Calculated properties

amorphous LaAlO3, reaction Al-O + HCl → Al-Cl + H-O of one molecule with one Al-O bond, at one 1.79 Å bond picked as typical, with the attacked Al bonded to 4 O, and the leaving O to 2 Al and 1 La at angles of 93° and 126° to the bond, in the product by r²SCAN+rVV10 (remark: a learned potential made the glass; other bonds change too; the molecule falls apart with no barrier; the attacked bond doesn't fully break) → Bader charge on the attacked Al atom 2.47 e, AIM charge on the departing oxygen atom -1.54 e, Bader charge of the chlorine from the molecule -0.78 e, Bader charge on the transferred H atom 0.64 e
Al3O3N (amorphous), reaction Al-N + NH3 → Al-NH2 + H-N of one molecule with one Al-N bond, at one 2.04 Å bond picked as typical, with the attacked Al bonded to 4 O and 1 N, and the leaving N to 4 Al at angles of 108°, 117° and 124° to the bond, in the product by r²SCAN+rVV10 (remark: a learned potential made the glass; other bonds change too; the molecule splits at another bond first) → Bader charge on the attacked Al atom 2.48 e, AIM charge on the departing nitrogen atom -1.94 e, Bader charge of the nitrogen from the molecule -1.68 e, Bader charge on the transferred H atom 0.34 e